DFT results

We ran r2SCAN + spin-orbit coupling on rhombohedral BaBiO3 [R-3] (remark: The undoped crystal's own electrons and holes change the coefficient by 10 μV/K or more up to 10¹⁸ per cm³ at 300 K, up to 10²⁰ at 600 K and up to 10²⁰ at 900 K, and the second set's often at heavier doping and lower temperature too. Those values, of which some even have their sign reversed, hang on the gap, and on giving electrons and holes the same relaxation time. r2SCAN usually makes a gap too narrow. HSE06 gives these bands a gap of 0.67 eV) and found that its σ_a/τ (undoped, 300 K) is 0.029 ×10¹⁸ per Ω m s, its σ_a/τ (undoped, 600 K) is 1.2 ×10¹⁸ per Ω m s, its σ_a/τ (undoped, 900 K) is 4.6 ×10¹⁸ per Ω m s, its intrinsic c-axis conductivity normalised by the relaxation time τ at 300 K is 0.023 ×10¹⁸ per Ω m s, its intrinsic c-axis conductivity normalised by the relaxation time τ at 600 K is 0.91 ×10¹⁸ per Ω m s and its intrinsic c-axis conductivity normalised by the relaxation time τ at 900 K is 3.7 ×10¹⁸ per Ω m s.

When CaYBiSe4 [P2/m] (T/K = 600) is calculated with r2SCAN+rVV10, the lattice thermal conductivity (κ_l) along [100] is 1.6 W/m-K, the b-axis lattice thermal conductivity is 2.2 W/m-K and the κ_L,c is 1.3 W/m-K.

When MoO3 [Pc] is calculated with r2SCAN+rVV10 and r2SCAN (remark: signs depend on the cell's orientation), the piezoelectric modulus e11 is -4.42 C/m2, the piezoelectric modulus e12 is 1.97 C/m2, the piezoelectric modulus e13 is 1.25 C/m2, the piezoelectric modulus e15 is 0.29 C/m2, the piezoelectric modulus e24 is 4.32 C/m2 and the piezoelectric modulus e26 is -0.30 C/m2.

We ran r2SCAN and r2SCAN+rVV10 on As2SO6 [P21212] and found that its static dielectric constant is 9.6.

We ran r2SCAN meta-GGA on Cu4NiSi2S7 [P1] and found that its mean force-constant self-term for Cu is 71 N/m, its mean force-constant self-term for Ni is 118 N/m, its mean force-constant self-term for Si is 265 N/m and its mean force-constant self-term for S is 179 N/m.

When YWN3 [Ama2] is calculated with r2SCAN meta-GGA, the highest electromechanical coupling k² in the thickness-shear mode is 2.9 %, the largest thin-film piezoelectric coefficient e_31,f is 0.74 C/m2 and the max. energy harvesting FoM is 3.2 GPa.

We ran r2SCAN meta-GGA on Ge3Sb4O12 [I-43d] and found that its clamped-ion dielectric permittivity ε(∞) is 3.87, its ionic contribution to the dielectric constant is 6.97, its refractive index n is 1.97, its Δn is 0.000, its optical reflectivity at photon energies below E_g is 0.106 and its α_el is 34.3 Å³ per formula unit.

When the Zn 2p3/2 core level of wurtzite ZnS [P63mc] is calculated with HSE06 hybrid DFT, the E_B referred to the valence-band maximum (VBM) is 1017.87 eV.

When electrons in YBiO3 [R3c] is calculated with r2SCAN + spin-orbit coupling, the S at carrier concentration 1e+18 cm⁻³ and T = 900 K is -718 μV K⁻¹, the S at carrier concentration 1e+19 cm⁻³ and T = 900 K is -520 μV K⁻¹, the S at carrier concentration 1e+20 cm⁻³ and T = 900 K is -324 μV K⁻¹ and the S at carrier concentration 1e+21 cm⁻³ and T = 900 K is -140 μV K⁻¹.

When LiIO4 [P21/c] is calculated with r2SCAN meta-GGA, the theoretical min. direct gap is 2.99 eV and the theoretical energy gap including spin-orbit interaction is 2.92 eV.

We ran r2SCAN+U on Ba4Co6F19 [C2] (at 300 K) and found that its median phonon MFP for thermal transport is 19 nm, its median velocity of the phonons responsible for heat conduction is 2.2 km/s and its median heat-carrier lifetime is 7.3 ps.

We ran r2SCAN+U on SrMnO2I [Cmcm] (T/K = 600) and found that its ω at 50% κ_ph accumulation (100 nm grains) is 158 cm^-1 and its ω at 90% κ_ph accumulation (100 nm grains) is 529 cm^-1.